First-principles data

Nb3Fe8Pt (R3m) was studied in r2SCAN with spin–orbit coupling, where its orbital magnetic moment of platinum with spins along c equals 0.085 Bohr magnetons and its orbital moment per Pt atom (M ∥ a) equals 0.099 Bohr magnetons. AmMo2Si2C (P4/mmm) was studied in r²SCAN, where its minimum molybdenum–carbon bond distance d_min equals 2.10 Å, its first-neighbor distance r(Si–Si) equals 2.38 Å and its minimum americium–carbon bond distance d_min equals 2.70 Å. Within r²SCAN, lithium hexathiohypodiphosphate (P-3m1) is found to have an average electron effective mass of 0.73 m₀. SrMnCuAs2 (I-4m2) was studied in r²SCAN, where its PDOS(E_F) of strontium 4d orbitals per eV per atom of Sr equals 0.13, its PDOS(E_F) of manganese 3d orbitals per eV per atom of Mn equals 0.14, its PDOS(E_F) of copper 3d orbitals per eV per atom of Cu equals 0.10, its PDOS(E_F) of arsenic 4s orbitals per eV per atom of As equals 0.012 and its PDOS(E_F) of arsenic 4p orbitals per eV per atom of As equals 0.32. La3BiO4Se3 (Amm2) was studied in r²SCAN, where its electron occupation of the 6p subshell per bismuth atom equals 1.4, its occupied Bi 6p band center relative to the valence band maximum equals -4.46 eV, its electron occupation of the 2p subshell per oxygen atom equals 4.8, its occupied O 2p band center relative to the valence band maximum equals -3.24 eV, its electron occupation of the 4p subshell per selenium atom equals 4.5 and its occupied Se 4p band center relative to the valence band maximum equals -2.05 eV. Within r²SCAN, Ba3Ga4Sn4 (Immm) is found to have a plasma frequency of 3.42 eV, an rms electron group velocity at E_F of 6.40 ×10⁵ m/s, a ρλ of 31.0 ×10⁻¹⁶ Ω m², a minimum plasma frequency of 1.79 eV, an ω_p,max of 4.02 eV and a ρλ product along the best axis of 22.8 ×10⁻¹⁶ Ω m². C14H17N3O5 (P-1) was studied in r2SCAN+rVV10 shifted to the HSE06 gap, where its refractive index at 589 nm at 35° to the c axis equals 1.50, its refractive index for 589 nm light polarised at an angle of 32° to the b-axis equals 1.90 and its n (λ = 589 nm, E at 48° to a) equals 1.92. Y2Pd3AuGe4 (P-4m2) was studied in r²SCAN, where its optical absorption per unit volume of a small spherical particle in water between 400 and 700 nm equals 22 μm²/μm³ and its optical absorption per unit volume of a small spherical particle in water between 700 and 1350 nm equals 6.0 μm²/μm³. Ca3Ga8 (Immm) was studied in r²SCAN, where its unscreened free-carrier plasma energy ħω_p equals 4.33 eV, its lowest of the three principal unscreened plasma energies equals 1.73 eV, its ħω of the lowest plasmon equals 13.30 eV, its solar absorptance α_s (opaque) equals 43 %, its T_vis of a 10 nm film equals 18 % and its energy width ΔE of the hyperbolic window equals 0.12 eV. PdZrF6 (P-31c) was studied in r²SCAN, where its mean Pd Bader volume equals 14.9 Å3, its mean Zr Bader volume equals 9.9 Å3 and its mean F Bader volume equals 15.1 Å3. Within r2SCAN+U, Bi3FeO6 (Cmc21) is found to have a band gap pressure coefficient of -8.3 meV/GPa, a theoretical volumetric deformation potential of the energy gap of 0.41 eV, a theoretical logarithmic volume derivative of the minimum direct bandgap of -0.23 eV, a log-log slope of magnetic moment versus volume of 0.01 and a bulk modulus of 49.9 GPa. La4Ag2N (C2/m) was studied in r²SCAN, where its magnetic moment equals 0.14 μB per atom. Ca2Pt2Au (Immm) was studied in r²SCAN, where its optical absorption per unit volume of a small spherical particle in water between 400 and 700 nm equals 18 μm²/μm³ and its optical absorption per unit volume of a small spherical particle in water between 700 and 1350 nm equals 8.5 μm²/μm³. IrPt2Cu (Cmmm) was studied in r²SCAN, where its electron occupation of the 5d subshell per iridium atom equals 7.9, its Ir 5d-band center vs. E_F (occupied states) equals -3.26 eV, its electron occupation of the 5d subshell per platinum atom equals 8.9, its Pt 5d-band center vs. E_F (occupied states) equals -3.70 eV, its electron occupation of the 3d subshell per copper atom equals 9.8 and its Cu 3d-band center vs. E_F (occupied states) equals -2.14 eV. LaCo5 (Imma) was studied in r²SCAN, where its plasma frequency equals 3.35 eV, its rms electron group velocity at E_F equals 2.92 ×10⁵ m/s, its ρλ equals 17.2 ×10⁻¹⁶ Ω m², its minimum plasma frequency equals 3.10 eV, its ω_p,max equals 3.66 eV and its ρλ product along the best axis equals 16.1 ×10⁻¹⁶ Ω m². Within r2SCAN+U, La2CuFeO6 (R-3) is found to have an on-site magnetic moment m_Cu of -0.90 Bohr magnetons, an on-site magnetic moment m_Fe of 3.76 Bohr magnetons and an on-site magnetic moment m_O of -0.04 Bohr magnetons.